Calculated properties

| Formula | System | Functional | Remark | Result |
|---|---|---|---|---|
| amorphous SiO₂ surface bearing 4.1 OH per square nanometre | etch step (*O)3Si(OH) + HF(g) + HF(g) → (*O)3SiF + HF(g) + H2O(g) (HF replacing OH, with a second HF as the proton's relay), site with one Si atom initially bonded to four O atoms (1.60, 1.63, 1.64, 1.64 Å), 1.45 nm² surface cell | HSE06-D3(BJ)//r2SCAN+rVV10 | not checked against measurements; one patch of a glass that a learned potential made; one site of one small amorphous model; the surface is metastable, as it has a lower form | ΔEco-ads of the two molecules prior to reaction (negative means binding) -1.20 eV; ΔE_rxn (separated reactants → separated products) -0.23 eV; reaction energy to the adsorbed products, referenced to the separated reactants, excluding desorption -1.52 eV; total desorption energy of both gaseous products 1.29 eV |
| OH/H-terminated Si₀.₅Ge₀.₅(100) (OH on Si and H on Ge in each dimer, alternating sides of the row) | etch step (*Ge)2(*GeH)Si(OH) + HF(g) + H2O(g) → (*Ge)2(*GeH)SiF + H2O(g) + H2O(g) (HF replacing OH, with H2O as the proton's relay), site: Si, initial bonds: O 1.66 Å, Ge 2.39 Å, Ge 2.39 Å, Ge 2.46 Å, bond broken: 1.66 Å, cell area: 1.22 nm² | HSE06-D3(BJ)//r2SCAN+rVV10 | not checked against measurements; one random arrangement of the alloy | pre-reaction coadsorption energy of the two molecules (negative values indicate binding) -1.19 eV; ΔE (separated reactants → separated products) -0.33 eV; E(adsorbed products) − E(separated reactants) -1.08 eV; total desorption energy of the two gaseous products 0.74 eV |
| β-Si₃N₄(0001) surface with 6.0 F atoms and 6.0 NH groups per nm² | etch step (*N)2(*NH)SiF + HF(g) + H2O(g) → (*N)2SiF2···*NH2 + H2O(g) (HF adding across the Si-N back bond (to *NH), with H2O as the proton's relay), cell area 1.50 nm² | HSE06-D3(BJ)//r2SCAN+rVV10 with a CCSD(T) cluster correction | not checked against measurements | pre-reaction coadsorption energy of the two molecules (negative values indicate binding) -0.82 eV; ΔE (separated reactants → separated products) 0.34 eV; E(adsorbed products) − E(separated reactants) 0.11 eV; desorption energy of the gas-phase product 0.23 eV |
| (2×1)-reconstructed Si(100) carrying one H on every dimer atom | etch step (*Si)2(*SiH)SiF + HF(g) + H2O(g) → (*Si)(*SiH)SiF2 + *SiH + H2O(g) (HF breaking the Si-Si back bond, with H2O as the proton's relay), 1.18 nm² supercell | RPBE//r2SCAN+rVV10 | not checked against measurements | ΔEco-ads of the two molecules prior to reaction (negative means binding) -0.28 eV; ΔE_rxn (separated reactants → separated products) -0.33 eV; reaction energy to the adsorbed products, referenced to the separated reactants, excluding desorption -0.22 eV; product desorption energy -0.11 eV |
| Ge(110) with a monolayer of H (one on each outermost Ge atom) | etch step (*Ge)(*GeH)2GeH + H2O(g) + NH3(g) → (*Ge)(*GeH)2Ge(OH) + H2(g) + NH3(g) (H2O replacing H, with NH3 as the proton's relay), cell area 1.36 nm² | HSE06-D3(BJ)//r2SCAN+rVV10 | not checked against measurements | pre-reaction coadsorption energy of the two molecules (negative values indicate binding) -0.57 eV; ΔE (separated reactants → separated products) 0.09 eV; E(adsorbed products) − E(separated reactants) -0.23 eV; total desorption energy of the two gaseous products 0.32 eV |